| formula | space group | system | functional | result | expt. |
|---|---|---|---|---|---|
| Mn3 N1 Sn1 | R-3m, No. 166 | +1.6% (0001) biaxial strain | GGA-PBE | magnetic moment 0.00 μB per atom | unstrained Mn3 N1 Sn1 (perovskite, Pm-3m): saturation moment per atom = 0.396 μB (ferromagnetic, per Mn atom) |
| ordered Hf0.25Zr0.75O2 | P-4m2, No. 115 | - | HSE06@PBE | calculated E_gap 6.14 eV | - |